Calculations on CaTiO₃ (calcium titanium oxide) [Pm3̄m] (with the lattice vectors of SrTiO₃) with DFT-PBEsol yield a calculated smallest direct gap of 2.263 eV. When unstrained CaTiO3 (orthorhombic perovskite, Pnma) is measured, the smallest direct gap is 3.5 eV (Gamma-Gamma, approximate).

Calculations on InAl₂Ga₃N₃P₃ [P31m] with DFT-PBE yield an a-axis length of 6.175 Å, a cell length c of 5.921 Å, a theoretical density of 4.356 g/cc, a nearest-neighbor distance averaged over all atoms of 2.098 Å, a minimum first-shell distance around N of 1.991 Å and a longest center-to-vertex distance in the N coordination polyhedron of 2.005 Å.

Calculations on ScTi2V [Pmm2] with DFT-r2SCAN (remark: doubtful: a missing or small moment may come from starting with too little spin, or none) yield a DOS within ~0.2 eV of EF of 1.079 states/eV per atom and a mean carrier speed at the Fermi energy of 2.199 10⁵ m/s.

Calculations on zinc-blende magnesium telluride with DFT (LDA) yield a Poisson's ratio νH in the Hill approximation of 0.357, an aggregate compressional wave velocity VP of 3.753 km s⁻¹, a transverse elastic wave velocity in the polycrystal of 1.768 km s⁻¹ and a θD from the mean sound velocity of 186.1 K.

With B3PW91, we obtain for B₂NP [P3m1] (uniaxial strain ∥ [11̄00]: +1%, transverse dimensions constant) a calculated smallest direct gap of 2.313 eV.

With DFT-PBEsol, we obtain for Ni₂LuB₂Si [I4/mmm] a ρ × λ parallel to the c axis of 12.10 10⁻¹⁶ Ω m².

Calculations on BaAl2SnO6 [R32] (at 3 GPa) with DFT-PBE yield an effective mass of electrons of 0.19 mₑ.

With DFT-PBEsol, we obtain for Cu₅Ni₃ [Cm] a minimum first-shell distance around Cu of 2.466 Å and a longest center-to-vertex distance in the Cu coordination polyhedron of 2.527 Å.